Simulation summary

gas-phase reaction RuOF3 → RuF3 + O
functional: CCSD(T)//PBE0-D3(BJ)
remark: not checked against measurements
molar reaction enthalpy at 298 K: 385.8 kJ mol⁻¹